crystal & case & theory & remark & quadrupole coupling C_Q of ¹⁷O [MHz] & field-gradient asymmetry η \\
\hline
amorphous multicomponent oxide with In, Ga and Zn cations in a mole ratio of 5:1:3 & O atom (bonded to 4 In; 2.56 Å from the defect) at an O vacancy (charge 0; the missing O was bonded to 2 In and 2 Zn; nearest metals In at 1.4 Å, Zn at 1.8 Å, Zn at 2.6 Å, In at 2.6 Å and Zn at 3.1 Å) & DFT-r2SCAN & such values missed their lab check; a learned potential made the glass & 4.64 & 0.23 \\